First-principles data

## NbTa$_{2}$AsO$_{10}$ in Pm, at 15 gigapascals
DFT-PBE results
unit-cell edge length a: 3.807 Å
lattice parameter b: 3.697 Å
c-axis lattice parameter: 12.56 Å
density: 6.479 g/cm³
mean nearest-neighbour (NN) spacing: 1.834 Å
minimum first-shell coordination distance d$_{min}$ of Nb: 1.808 Å

## Pb$_{2}$Mn$_{2}$Ca in I4/mmm, collinear AFM, moments changing sign from one (100) plane to the next
DFT-PBE results
net spin moment: 0.00 Bohr magnetons per atom

## InGaSeTe in P-6m2, +1% biaxial strain in the (0001) plane
r²SCAN+rVV10 results
wavenumber of the lowest-lying optical phonon at the Brillouin zone centre (negative if imaginary): 18.81 cm⁻¹

## VHf2NbO8 in Cmm2
DFT (LDA) results
formation energy per atom: -3.38 eV per atom

## Ti$_{4}$MgO$_{8}$ in R$\bar{3}$m, +0.5% isotropic strain within the (0001) plane
GFN1-xTB (tight binding) results
V/N: 9.9 Å³ per atom

## CuThKS$_{3}$ in Cmcm
DFT-r2SCAN results
V/N: 25.1 Å³ per atom

## Au$_{3}$RbBrICl$_{2}$ in P4/mmm
PET-OMat-S (machine-learned potential) results
remark: doubtful: it relaxed to a cell whose proportions differ from the given one's by over 8%; without LO-TO splitting
highest-frequency Γ mode without LO–TO splitting: 297 cm⁻¹

## Al$_{2}$CuRu in P4/mmm, -3% biaxial strain in (100), no Poisson relaxation
DFT-PBE results
theoretical band gap E$_{g}$: 0.00 eV